Mg6Zn2N [Fm-3m] by r²SCAN-L -> mean atomic volume 17.0 Å^3/atom
Hf3Ge3N8 [R-3m], +1.5% biaxial strain in the (11-20) plane by DFT-r2SCAN -> static dielectric constant ε0 26.6
MgZn2Ge3As6 [C2] by HSEsol (remark: doubtful) -> calculated electronic band gap 0.22 eV
Ta5Ru [Cmmm], +3% uniaxial strain along [100] by optB88-vdW -> calculated electronic band gap 0.00 eV
LiMgTeI [R3m] by DFT-HSE06 -> calculated Eg^dir 3.616 eV
NiPtCu8 [P4/m], -0.8% biaxial strain in the (001) plane by DFT-r2SCAN -> lowest optical-branch frequency at the BZ center (negative for an imaginary mode) 116.0 cm^-1
Ga3Al4As7 [I-4m2] by DFT-PBEsol (remark: doubtful) -> mean clamped-ion dielectric constant 11.11, average lattice thermal conductivity at 300 K 29.45 W m⁻¹ K⁻¹, lattice thermal conductivity perpendicular to the c axis at 300 K 34.23 W m⁻¹ K⁻¹, average lattice thermal conductivity of the isotopically pure crystal at 300 K 29.72 W m⁻¹ K⁻¹, directionally averaged long-wavelength refractive index 3.333
La2TeS [R3m] by DFT-r2SCAN -> calculated density 6.072 g/cm3, mean distance to the closest neighbouring atom 3.016 Å, unit-cell parameter a 4.284 Å, c-axis length 22.58 Å, avg. 1NN shell distance (La site) 3.059 Å